DFT results

| Formula | Space group | System | Method | Remark | Result |
|---|---|---|---|---|---|
| Au1 Ba2 S5 U1 | Cmc2_1 | 197Au Mössbauer spectrum | r2SCAN+rVV10 | - | quadrupolar splitting for Au 3.50 mm/s; EFG V_zz (Au) 30.1 ×10²¹ V/m²; gold electric field gradient (EFG) asymmetry parameter 0.77 |
| Cd1 Mg1 S2 | Cm | - | r2SCAN | - | one-dimensional rms displacement of Mg atoms at 298 K 0.118 Å; one-dimensional rms displacement of Cd atoms at 298 K 0.129 Å; one-dimensional rms displacement of S atoms at 298 K 0.113 Å |
| Ni8 Si1 | I4/mmm | - | r2SCAN | - | hyperbolic spectral bandwidth Δ(ħω) 0.00 eV |
| BaAg2GeSe2S2 | C2 | - | r2SCAN+rVV10 | - | √⟨u_a²⟩ of Ag at 298 K 0.188 Å; √⟨u_b²⟩ of Ag at 298 K 0.137 Å; 298 K rms displacement ⟨u_c²⟩^(1/2) of silver atoms 0.168 Å; √⟨u_a²⟩ of Ba at 298 K 0.107 Å; √⟨u_b²⟩ of Ba at 298 K 0.126 Å; 298 K rms displacement ⟨u_c²⟩^(1/2) of barium atoms 0.116 Å |
| Bi4 O11 V2 | P-1 | Cl_O, Wyck. 2i, x/a = 0.02, y/b = 0.76, z/c = 0.49 | r2SCAN with HSE06 band edges | further charges may be stable | transition level ε(0/+) measured down from the CBM 0.49 eV |
| Al4 Co1 Ir1 Ni2 | R-3m | - | r2SCAN | - | EFG V_zz (Ir) 1.49 ×10²¹ V/m²; iridium electric field gradient (EFG) asymmetry parameter 0.00; Ir quadrupolar coupling constant C_Q (absolute value) 29.4 MHz; max. NQR freq. (Ir) 14.7 MHz |
| Ge1 Nb2 O6 | Cc | Cl_O, site at 0.06 0.08 0.29, multiplicity 4, Wyckoff letter a | r2SCAN with HSE06 band edges | further charges may be stable | transition level ε(0/+) measured down from the CBM 0.37 eV |
| K3VF6 | C2/m | - | r2SCAN with spin–orbit coupling | - | V orbital moment for magnetization along the b axis -0.036 μ_B; μ_orb of V (spins ∥ [403]) -0.038 μ_B |